DFT results

When cesium calcium chloride (CsCa2Cl5) in Immm, No. 71 is calculated with r²SCAN+rVV10, the calculated band gap Eg is 5.1 eV.

When MnAu7 in Fm-3m is calculated with r2SCAN meta-GGA, the calculated band gap Eg is 0.0 eV.

We ran r²SCAN+U+rVV10 on InCrSn2Cl8 in P-1 and found that its calculated band gap Eg is 1.9 eV.

We ran HSE06 hybrid DFT on Pb2SnAs2S6 in P-3, No. 147 and found that its calculated band gap Eg is 1.3 eV.

When Hg3SbI3 in Pm, No. 6 is calculated with r²SCAN+rVV10, the calculated band gap Eg is 0.7 eV.

When C2H8CoMoN2O4 in P2_1/c, No. 14 is calculated with HSE06 hybrid DFT, the calculated band gap Eg is 3.8 eV.

We ran HSE06 hybrid DFT on hafnium iron silicide (HfFe2Si2) in Pbcm, No. 57 and found that its calculated band gap Eg is 0.0 eV.

When CeCl3F in C2/m, No. 12 is calculated with HSE06 hybrid DFT, the calculated band gap Eg is 2.1 eV.